Calculated properties

- ScTi2N2 (Immm): phonons alone in r²SCAN, at 300 K electron mean free path λ at room temperature (r2SCAN) 5.6 nm
- Sc₅N₄S (R3̄m): phonons alone in r²SCAN, at 300 K electron mean free path λ at room temperature (r2SCAN) 9.2 nm